Computed values

arsenic triselenide (C2/m), under uniaxial strain of -2% in the [010] direction by rev-vdW-DF2 => computed energy band gap 0.5 eV [experiment: unstrained As2Se3 (amorphous): optical gap 1.8 eV (bulk glass)]
CoAg₂Cu₂ (I4/mmm) by HSE06 => computed energy band gap 0.0 eV
Hf2N2Se (P63/mmc), -0.8% biaxial strain in the (0001) plane by DD-PBE0 => computed energy band gap 1.2 eV
BaAg₂ (Cmmm) by BEEF-vdW => computed energy band gap 0.0 eV
Sc₄ZrN₅ (I4/m), under biaxial strain of -0.5% in the (100) plane by HSE06 => computed energy band gap 0.0 eV
Zr3S4Te2 (P3m1) by HSE06+D3(BJ) => computed energy band gap 0.0 eV
CoPd₅ (Cmmm) by PBEsol+DMFT => computed energy band gap 0.0 eV
Ba2HfTaO6 (P4/mmm) by vdW-DF-C09 => computed energy band gap 0.0 eV
silicon diselenide (P2₁/c) by HSE06 => computed energy band gap 3.1 eV [experiment: SiSe2 (phase not stated): band gap 2.4 eV]
Al5GaN5As (P1) by DD-PBE0 => computed energy band gap 2.1 eV
Nb₃V₃RhGa (R3) by MGGAC => computed energy band gap 0.0 eV
ordered Cs₂Sr₀.₅Ca₀.₅MgBi₂ (Fmm2) by r2SCAN => computed energy band gap 1.0 eV